Simulation summary

| Crystal | Symmetry | Case | Theory | VBM depth below vacuum [eV] |
|---|---|---|---|---|
| ScZrTaO6 | P4_2nm | (100) surface, 9.6 Å thick | TM | 7.6 |
| HfSn4S9Se | - | neutral Se antisite on the S site (site 3 of 9) in a sheet, simulation box of 30 atoms | r2SCAN meta-GGA | 6.5 |